Simulation summary

Pb₃Se₂O₆Cl₂ (C2/c) by r²SCAN → formation energy from the elements -1.20 eV per atom
AgSbSe2 (C2/c) by r²SCAN → modulus of rigidity 15.2 GPa, Young's modulus E 40.1 GPa, Poisson's ratio 0.32, density ρ 6.49 g/cm3, modulus of hydrostatic compression 35.6 GPa, AU 1.0 [lab value: AgSbSe2 (halite, Fm-3m): density = 6.6 g/cm³]
C28H34Cl4Cu2N4O2 (P1) by r2SCAN+rVV10 → calculated direct gap Eg^dir 1.53 eV
BaPd2In2 (I4/mmm) by r²SCAN → reflectivity at 450 nm 41 %, reflectivity at 550 nm 62 %, reflectivity at 633 nm 70 %, reflectivity at 650 nm 70 %
Al₂NiCl₈ (C2/c) by r2SCAN+U+rVV10 → mean combined spin moment of each Ni atom and the polarization it induces 2 μB
C11H6ClN4O3Re (P-1) by r2SCAN+rVV10 → electron mass 19° off the [110] direction 2.1 m_e, electron mass 19° off the [11̄0] direction 6.8 m_e, conduction-band effective mass normal to the (001) plane 38 m_e
Y₄Te₃Se (Cmmm) by r2SCAN+rVV10 → reflectivity at 450 nm 16 %, reflectivity at 550 nm 36 %, reflectivity at 633 nm 47 %, reflectivity at 650 nm 49 %
EuAmO4 (R-3m) by r²SCAN → calculated VBM–CBM gap 0.00 eV
H₂ICl₂ (C2/c) by r2SCAN+rVV10 → H 1s projected DOS at the Fermi level (states/eV per H atom) 0.00, I 5p projected DOS at the Fermi level (states/eV per I atom) 0.33, Cl 3p projected DOS at the Fermi level (states/eV per Cl atom) 0.002
BiSiTe₃ (P3̄1m) by r2SCAN+rVV10 → mean Bader effective charge QB of Bi 0.80 e, mean Bader effective charge QB of Si 0.71 e, mean Bader effective charge QB of Te -0.50 e
ReCa₃H₇ (P6₃/mmc) by r2SCAN with spin–orbit coupling → valence-band spin splitting 0.00 meV, spin-splitting parameter α of the valence band 0.00 eV Å, SOC-induced conduction-band spin splitting 0.00 meV, conduction-band spin-splitting coefficient α 0.00 eV Å
Nb₃Ta₅ (P4/mmm) by r²SCAN → unscreened Drude plasma energy 8.37 eV, minimum unscreened ħω_p over polarizations 8.05 eV, plasmonic figure of merit −ε′/ε″ at 633 nm 0.34, opaque-surface solar absorptance α_sol 32 %, T_lum (film thickness 10 nm) 36 %, average interband ε₂ between 800 and 2500 nm 8.0